G0W0 for the filled bands (from r2SCAN, with r2SCAN's spin-orbit coupling) run on NaCl-type SrO finished: calculated Eg^G₀W₀ = 5.60 eV, width of the uppermost valence-band manifold from G0W0 = 2.31 eV, calculated G0W0 band gap minus upper valence band width = 3.29 eV, E_VBM − E_core for the outermost core band (G0W0) = 14.08 eV, width of the state-free energy window above the outer core band = 11.77 eV, QP bandgap minus outer core band depth from the valence band edge (one-shot GW) = -8.48 eV; vs lab value: band gap 5.7 eV